DFT results

ZrTa2C in Cmmm, -1% biaxial strain in the (001) plane
functional: vdW-DF-cx
density of electronic states g(E) within roughly 0.2 eV on either side of the Fermi level: 0.481 states/eV per atom
mean Fermi velocity ⟨vF⟩: 3.909 10⁵ m/s
strain energy: 4.684 meV atom⁻¹
half-trace of the in-plane stress tensor (compression negative): -4.701 GPa

V3W2 in R-3m
functional: r²SCAN
density of electronic states g(E) within roughly 0.2 eV on either side of the Fermi level: 1.020 states/eV per atom